Calculated properties

Task: estimate the HSE06 result for monoclinic Zn6GaHfTiO4N5 (Cc).
Answer: net magnetic moment μ 0.00 μB/atom

Q: What does r2SCAN give for orthorhombic NaCdInI4 (Pnma)?
A: The net magnetic moment μ is 0.00 μB/atom.

Task: estimate the r2SCAN result for monoclinic La2BC (P2_1/m) (remark: the magnetic order is undecided).
Answer: net magnetic moment μ 0.06 μB/atom

Q: What does r2SCAN+rVV10 give for tetragonal Ti4Al3Bi (P4/nmm)?
A: The net magnetic moment μ is 0.00 μB/atom.

Task: estimate the r2SCAN result for Cd4Te3Se (Pmn21).
Answer: net magnetic moment μ 0.00 μB/atom

Task: estimate the r2SCAN result for AgHF2 (I4/mcm).
Answer: net magnetic moment μ 0.00 μB/atom

Q: What does r2SCAN give for cubic nickel selenide (F-43m)?
A: The net magnetic moment μ is 0.00 μB/atom.

Task: estimate the r2SCAN result for Ca2SnO4 (Pbam).
Answer: net magnetic moment μ 0.00 μB/atom

Task: estimate the r2SCAN result for Ba4SrAs4 (Cmce).
Answer: net magnetic moment μ 0.00 μB/atom

Task: estimate the r2SCAN+D4 result for monoclinic GeSeS (C2/c).
Answer: net magnetic moment μ 0.00 μB/atom

Q: What does HSE06 give for triclinic SrB5C2N2H3 (P1)?
A: The net magnetic moment μ is 0.00 μB/atom.

Task: estimate the r2SCAN result for hexagonal FeMoN2 (P6_3/mmc).
Answer: net magnetic moment μ 0.00 μB/atom